First-principles data

Task: estimate the ωB97M-V//ωB97X-D3(BJ) result for BiF₅⁺ → BiF₄⁺ + F (gas phase) (remark: not checked against measurements).
Answer: reaction energy for dissociation at 0 K 0.29 eV

Task: estimate the DD-r²SCAN result for the (C_Al + C_Al) complex in α-Al₂O₃ (R-3c) (most stable geometry for each charge state) (remark: not checked against measurements).
Answer: ΔV_rel (q = +3, E_F = E_V) 4.6 Å^3 and V_rel (q = +3, E_F = CBM) 28.8 Å^3

Q: What does RPBE ΔSCF on r²SCAN+rVV10 geometries give for a Si atom (bonded to 2 F, and to 2 Ni of the surface) of intact adsorbed SiF2 on clean NiAl(110) (surface coverage 1.08 nm⁻²) (remark: not checked against measurements)?
A: The Si 2p3/2 chemical shift from silicon bonded to 2 F in the free SiF₂ molecule, vacuum-referenced by adding the adsorbate-free surface's work function is -4.52 eV.

Q: What does r²SCAN+rVV10 give for wurtzite-type AlN with beryllium substituted on 16.7% and hafnium on 16.7% of the cation sites (no applied stress, one quasirandom Al₃₂Be₈Hf₈N₄₈ supercell, single-domain homogeneous reversal by way of the h-BN-type structure)?
A: The V‡ per cation site is 20.44 Å^3, the axial ratio c/a of the saddle-point configuration is 1.307 and the calculated bandgap energy (at the transition state) is 1.14 eV.